Calculated properties

crystal, system, functional, remark, result
clean Cu(111) surface, "reaction AlMe3 → AlMe2* + Me* (AlMe3 = trimethylaluminium) at a full inhibitor layer of butanethiol (bound by BuSH → C4H9S* + ½ H2; 6.1 per nm²), less one molecule per cell,, 1.48 nm² surface unit cell", rev-vdW-DF2//r²SCAN+rVV10, not checked against measurements, reaction energy (from the separated reactants to the adsorbed products) 0.09 eV
reaction Al(CH3CH(CH2)CH3)2* + ScCp2Cl* → Al(CH3CH(CH2)CH3)2Cl* + ScCp2* on Al/Sc-terminated Al3Sc(111), -, optB88-vdW//rev-vdW-DF2, this method puts whole depositions too far uphill, reaction energy (each species adsorbed separately) 0.16 eV
bare Pt(111), "reaction Hf(NEtMe)4 → Hf(NEtMe)3* + NEtMe* (Hf(NEtMe)4 = tetrakis(ethylmethylamido)hafnium), 1.07 nm² cell", rev-vdW-DF2//r²SCAN+rVV10, not checked against measurements; its electronic state is in doubt, reaction energy (from the separated reactants to the adsorbed products) -3.28 eV
OSiO* → SiO* + O* step on the Al-terminated γ-TiAl(110) slab, -, RPBE//rev-vdW-DF2, not checked against measurements, reaction energy (each species adsorbed separately) -0.36 eV
"hydroxylated (-111) surface of monoclinic ZrO2, with 4.5 bridging OH groups per nm²", "reaction O-[C4H12NSi]* + MoO2Cl2 → O-MoOCl2(O[C4H12NSi])* at a full inhibitor layer of bis(dimethylamino)dimethylsilane (bound by SiMe2(NMe2)2 + H* → SiC4H12N* + C2H7N; 2.3 per nm²), less one molecule per cell,, 1.33 nm² surface unit cell", optB88-vdW//r²SCAN+rVV10, not checked against measurements; other bonds change too, reaction energy (from the separated reactants to the adsorbed products) -0.68 eV
Cu2O(100) with 5.6 bridging OH per nm² (a model of copper's native oxide), "reaction [C2H3O2]* + Hf(NMe2)4 → NMe2* + [C2H3O2]Hf(NMe2)3* (Hf(NMe2)4 = tetrakis(dimethylamido)hafnium) at a full inhibitor layer of acetic acid (bound by AcOH + OH* → C2H3O2* + H2O; 5.6 per nm²), 1.43 nm² cell", optB88-vdW//r²SCAN+rVV10, not checked against measurements; in the adsorbed product the ligand only bridges to the surface, reaction energy (from the separated reactants to the adsorbed products) -0.12 eV
reaction Hf(N(CH3)2)(NH2)* + H* → Hf(NH2)* + HN(CH3)2* on Hf/N-terminated HfN(100), -, RPBE//rev-vdW-DF2, this method puts whole depositions too far uphill; the program warned about an electronic state, reaction energy (each species adsorbed separately) 1.68 eV
the reaction SiCl2F* → SiClF* + Cl* on Si-terminated NiSi2(111), -, rev-vdW-DF2, not checked against measurements, reaction energy (each species adsorbed separately) 0.13 eV
amorphous SiO2 with 4.1×10¹⁴ OH/cm², "reaction O-H* + (O)2Al(OiPr)* → (O)3Al* + iPrOH (later ligand exchange; following O-H* + AlMe2(OiPr) → O-AlMe(OiPr)* + CH4 and then O-H* + O-AlMe(OiPr)* → (O)2Al(OiPr)* + CH4; the grafted Al is bonded to two O, one OH and one Si of the surface), surface cell area 1.45 nm²", HSE06-D3(BJ)//r²SCAN+rVV10, not checked against measurements; one patch of a glass that a learned potential made, "reaction energy (to the separated products) 2.41 eV; reaction energy (to the separated products, at the best site found) 2.36 eV; reaction energy (to the adsorbed products, before desorption) 0.17 eV; desorption energy of the gaseous product 2.24 eV"
amorphous silicon oxycarbide with 9% C and no H (modelled as Si42C10O64), "reaction Si-O + HCl → Si-Cl + H-O of one molecule with one Si-O bond, at one 1.65 Å bond picked for a low transition state, with the attacked Si bonded to 3 O and 1 C, and the leaving O to 2 Si at an angle of 92° to the bond", rev-vdW-DF2 on r²SCAN+rVV10 geometries, the same calculation in r2SCAN+rVV10 missed its lab check on reaction energies; the glass is a bond-switching model, "reaction energy (from the free gas and the empty glass, negative if favourable) -0.32 eV"
reaction Mo((CH3)3CN)2(CH3NCH2)(N(CH3)2)* → Mo((CH3)3CN)2(N(CH3)2)* + CH3NCH2* on Si-terminated hexagonal MoSi2(10-11), -, r²SCAN+rVV10//rev-vdW-DF2, this method puts whole depositions too far uphill, reaction energy (each species adsorbed separately) -1.44 eV
decomposition of surface-bound CH3CHC(O)CHCCHCHCH to surface-bound CH3CHC(O)CHCCHCHC and hydrogen adatom on Ru(0001), -, optB88-vdW//rev-vdW-DF2, not checked against measurements, reaction energy (each species adsorbed separately) -0.29 eV
non-crystalline SiC hydrogenated to 42 at.% H (cell formula Si40C44H60), "reaction Si-CH3 + HF → Si-F + CH4 of one molecule with one Si-CH3 bond, at one 1.88 Å bond picked for a low transition state, with the attacked Si bonded to 2 C and 2 Si, and the leaving C to 3 H and 1 Si at angles of 108°, 109° and 114° to the bond", r²SCAN on r²SCAN+rVV10 geometries, the same calculation in r2SCAN+rVV10 missed its lab check on reaction energies; the glass is a bond-switching model, "reaction energy (from the free gas and the empty glass, with the by-product removed to the gas, negative if favourable) -1.84 eV"
clean (100) surface of NiO, "etch step HBr(g) → Br (on 1 Ni) + H (on 1 O) (HBr splitting its H-Br bond, starting over Ni and O), surface unit cell of 1.38 nm²", r²SCAN+rVV10, not checked against measurements; no Hubbard U, reaction energy (from the separated reactants to the product) -1.43 eV
"loss of one Cl atom from adsorbed SiCl2I to the surface, forming SiClI* and Cl*, on Si-terminated Mo3Si(110)", -, optB88-vdW//rev-vdW-DF2, not checked against measurements, reaction energy (each species adsorbed separately) 0.16 eV
F-terminated α-Al2O3(0001) (15.3 F/nm²), "ligand transfer F* + AlCl(CH3)2 → Cl* + AlF(CH3)2, which hands Cl to a top Al atom (originally bonded to 3 O and 3 F; already with 2 Cl in place of as many F), surface unit cell of 1.37 nm²", ωB97M-V//r²SCAN+rVV10, not checked against measurements; a surface atom is also pulled from its site, "reaction energy (from the separated reactants to the adsorbed products, before desorption) 0.15 eV"
elementary step *SiHOC(CH3)(CHC(CH3)(O)) → *acac + *SiH over Si-terminated RhSi(011) (MnP-type cell with b < a < c), acac: acetylacetonate, rev-vdW-DF2, not checked against measurements, reaction energy (each species adsorbed separately) 0.94 eV
Si(100)-(2×1):F with one F on each dimer atom, "etch step (*Si)2(*SiF)GeF + F2(g) → (*Si)(*SiF)GeF2 + *SiF (F2 breaking the Ge-Si back bond; Ge in place of the reacting Si atom), surface unit cell of 1.18 nm²", ωB97M-V//r²SCAN+rVV10, not checked against measurements, reaction energy (from the separated reactants to the product) -6.45 eV
the reaction TaI* → Ta* + I* on N-terminated ε-TaN(10-11), -, rev-vdW-DF2, this method puts whole depositions too far uphill, reaction energy (each species adsorbed separately) 0.25 eV
reaction Al(iPr-amd)Cl2* → Al(iPr-amd)Cl* + Cl* on Al/Co-terminated CoAl(110), "iPr-amd: N,N'-diisopropylacetamidinate", optB88-vdW//rev-vdW-DF2, this method puts whole depositions too far uphill; the program warned about an electronic state, reaction energy (each species adsorbed separately) -0.70 eV
amorphous HfO2 with 6.7 OH per 100 Å² of surface, "reaction [C6H5N]H* + HfCp(NMe2)3 → [C6H5N]Hf(C5H5)(NMe2)2* + HNMe2 (HfCp(NMe2)3 = (cyclopentadienyl)tris(dimethylamido)hafnium) at a full inhibitor layer of aniline (bound by aniline + OH* → C6H6N* + H2O; 4.2 per nm²), less one molecule per cell,, 1.19 nm² surface unit cell", optB88-vdW//r²SCAN+rVV10, not checked against measurements; one patch of a glass that a learned potential made, reaction energy (from the separated reactants to the adsorbed products) 0.42 eV
SiO_ads → O_ads + Si_ads on the (111) surface of rhodium, -, RPBE//rev-vdW-DF2, not checked against measurements, reaction energy (each species adsorbed separately) 0.69 eV
the reaction Al(N(CH3)3)* → Al* + N(CH3)3* on Al-terminated θ-CuAl2(001), -, rev-vdW-DF2, this method puts whole depositions too far uphill, reaction energy (each species adsorbed separately) -0.18 eV
reaction Ni(CH2CHCH2)(Cp)* → Ni(CH2CHCH)(Cp)* + H* on Ni(111), -, optB88-vdW//rev-vdW-DF2, this method puts whole depositions too far uphill, reaction energy (each species adsorbed separately) -1.55 eV